DFT results

Q: What does DFT (r2SCAN) give for the NaCaPtSn (331) surface [F4̄3m]?
A: The surface energy is 0.5 J/m².

Task: estimate the r2SCAN+rVV10 result for the BaLa₂C₆ (100) surface [Fmmm].
Answer: surface energy 0.6 J/m²

Q: What does DFT (PBE) give for the (112) surface of NbRh [P4/mmm]?
A: The surface energy is 2.3 J/m².

Q: What does DFT (PBE) give for the Rb₄LiSiO₄ (310) surface [I4̄]?
A: The surface energy is 0.0 J/m².

Task: estimate the DFT (r2SCAN) result for the YAgSn₂ (100) surface [P4/mmm].
Answer: surface energy 0.8 J/m²

Task: estimate the r2SCAN+rVV10 result for the RhSn (211) surface [Pm3̄m].
Answer: surface energy 0.9 J/m²

Task: estimate the r2SCAN+rVV10 result for the Na₃Ca₂BiO₆ (102) surface [Fddd] (remark: may be polar).
Answer: surface energy 1.1 J/m²

Q: What does r2SCAN+rVV10 give for the Pb₂CrO₅ (310) surface [C2/m] (without spin polarization)?
A: The surface energy is 0.5 J/m².

Task: estimate the r2SCAN+rVV10 result for the BaAuBi (112̄2) surface [P6̄m2].
Answer: surface energy 0.6 J/m²

Q: What does r2SCAN+rVV10 give for the (110) surface of Cs2SnF4 [I4mm] (remark: may be polar)?
A: The surface energy is 0.6 J/m².

Q: What does DFT (PBE) give for the (0001) surface of CeZrRe4 [P-3m1]?
A: The surface energy is 2.0 J/m².

Task: estimate the DFT (r2SCAN) result for the SrIr₂Al₄ (100) surface [I4/mcm].
Answer: surface energy 1.4 J/m²

Q: What does DFT (PBE) give for the CaNb₂CN₂ (011̄2) surface [P3̄m1]?
A: The surface energy is 1.0 J/m².

Q: What does r2SCAN+rVV10 give for the Ce(NH₂)N (210) surface [P2₁]?
A: The surface energy is 0.7 J/m².

Q: What does DFT (r2SCAN) give for the (001) surface of LiBaPt [Pnma]?
A: The surface energy is 0.6 J/m².

Task: estimate the DFT (r2SCAN) result for the ThTa₉ (001) surface [P4/nmm].
Answer: surface energy 0.8 J/m²

Task: estimate the DFT (PBE) result for the Sr₃Rh₄Pb₄ (001) surface [I4/mmm].
Answer: surface energy 0.3 J/m²

Q: What does DFT (r2SCAN) give for the (101) surface of SrPtP [I41md]?
A: The surface energy is 1.0 J/m².

Task: estimate the r2SCAN+rVV10 result for the (11-1) surface of monoclinic Li3InCl6 [C2/m].
Answer: surface energy 0.3 J/m²

Task: estimate the DFT (r2SCAN) result for the (211) surface of antifluorite Mg2Sn [Fm-3m].
Answer: surface energy 0.8 J/m²

Task: estimate the DFT (r2SCAN) result for the (210) surface of B2 TmMg [Pm-3m].
Answer: surface energy 1.2 J/m²

Task: estimate the r2SCAN+rVV10 result for the GaZrSe (100) surface [Pnma].
Answer: surface energy 1.2 J/m²

Task: estimate the DFT (r2SCAN) result for the RaPd₂P₂ (101) surface [P4/mmm].
Answer: surface energy 0.8 J/m²

Q: What does DFT (r2SCAN) give for the Ba₂Rh₅B₄ (113) surface [Fddd]?
A: The surface energy is 1.2 J/m².

Task: estimate the r2SCAN+rVV10 result for the LiNiIn₂ (110) surface [Fm3̄m] (without spin polarization).
Answer: surface energy 0.9 J/m²

Q: What does DFT (r2SCAN) give for the Sr₂ZnSi₂O₇ (211) surface [P4̄2₁m]?
A: The surface energy is 1.2 J/m².

Task: estimate the r2SCAN+rVV10 result for the LiCd₂InTe₄ (102) surface [I4̄2m].
Answer: surface energy 0.4 J/m²

Q: What does r2SCAN+rVV10 give for the CsWPt₅Tl₂ (001) surface [P4/mmm] (another cut of the same face)?
A: The surface energy is 0.7 J/m².

Q: What does r2SCAN+rVV10 give for the rock-salt InN (311) surface?
A: The surface energy is 1.8 J/m².

Q: What does DFT (PBE) give for the antiperovskite La₃InC (100) surface?
A: The surface energy is 0.7 J/m².

Task: estimate the r2SCAN+rVV10 result for the (0001) surface of CsCe2As3 [P-3m1] (another cut) (remark: may be polar).
Answer: surface energy 0.9 J/m²

Q: What does DFT (r2SCAN) give for the Ca₃Al₂Si₆ (112̄0) surface [P3̄m1]?
A: The surface energy is 0.8 J/m².